DFT results

PBEsol on HSE06 geometries predicts that the vacancy–Al complex (Va_N–Al_Si) in beta-Si3N4 in P63/m (charge +1, spin 1/2, on the N site with 3 Si at a mean 1.73 Å, about Cs symmetry, nucleus: Si with 3 N at 1.69 Å, with the most spin, mean of 2 alike) (remark: this charge is never the stable one) has a spin-up minus spin-down electron count in the atom's Voronoi cell of 0.247 electrons.